Computed values

- tetragonal CuPt<sub>3</sub>Ba<sub>2</sub>Sb<sub>4</sub> in P-4m2: DFT-r2SCAN density ρ 9.67 g/cm3
- tetragonal SnInPt<sub>2</sub>Ca in P4/nmm: DFT-r2SCAN density ρ 9.94 g/cm3
- Rb2SnIBr5 in I4mm: r2SCAN+rVV10 density ρ 4.33 g/cm3
- monoclinic Fe<sub>2</sub>VP<sub>3</sub>O<sub>12</sub> in C2/c: r2SCAN+U density ρ 3.48 g/cm3